Calculations on IrPtCu2Al4 (P3m1) with r2SCAN+SOC yield an enthalpy of formation of -0.7 eV/atom.
With DFT-HSE06, we obtain for monoclinic Be2Si2N3Sb (C2, no. 5) (remark: doubtful: it includes the strain energy of another functional's geometry) an enthalpy of formation of -0.6 eV/atom.
With MACE-MPA-0 (machine-learned potential), we obtain for orthorhombic TaTiV2N4 (Pmm2, no. 25) an enthalpy of formation of -1.1 eV/atom.
Calculations on orthorhombic AgCu2Pt (Ama2, no. 40) with DFT-r2SCAN yield an enthalpy of formation of 0.0 eV/atom.
Calculations on CaMn2Sn2 (I4/mmm) with DFT-HSE06 yield an enthalpy of formation of -0.3 eV/atom.
Calculations on Hg2Cd2Se3Te (P-4m2) with WC yield an enthalpy of formation of -0.4 eV/atom.
Calculations on SrNiCu2 (R-3m) with DFT-PBEsol yield an enthalpy of formation of 0.0 eV/atom.
Calculations on orthorhombic BaMgTe2 (Cmcm, no. 63) with DFT-HSE06 yield an enthalpy of formation of -1.5 eV/atom.
With PBEsol+D3(BJ), we obtain for tetragonal Mg2AgAlTe4 (I-42m, no. 121) an enthalpy of formation of -0.5 eV/atom.
Calculations on β-V2N (P-31m) with BLYP (remark: doubtful: it includes the strain energy of another functional's geometry) yield an enthalpy of formation of -0.9 eV/atom. In the lab, it shows a formation enthalpy of -264.5 kJ/mol (298 K).
With PET-OMAD-S+D3(BJ) (machine-learned potential), we obtain for tetragonal In4SnGeS2 (I-4, no. 82) an enthalpy of formation of -0.2 eV/atom.
With DFT-PBEsol, we obtain for orthorhombic NaVTe3 (C2221, no. 20) an enthalpy of formation of -0.4 eV/atom.
Calculations on CdAgCl3 (P-31m) with SevenNet-0 (machine-learned potential) yield an enthalpy of formation of -0.9 eV/atom.
With AM05, we obtain for LaSc2Ga2 (I4/mmm) an enthalpy of formation of -0.5 eV/atom.
With RPA@r2SCAN, we obtain for hexagonal CaCuAs (P63/mmc, no. 194) an enthalpy of formation of -0.9 eV/atom.
With DFT-r2SCAN, we obtain for tetragonal SrPtAl2Si (I4mm, no. 107) an enthalpy of formation of -0.8 eV/atom.